Computed values

(110) CrGa4 surface [Im-3m], no spin | r²SCAN | surface energy 1.6 J/m²
Zr2TiN [Immm], dilute solid solution of tin | r²SCAN | ΔH_sol(Sn) 1.42 eV | heat of solution of tin at its solubility limit 3.11 eV | Sn solute misfit volume ΔV -0.4 Å^3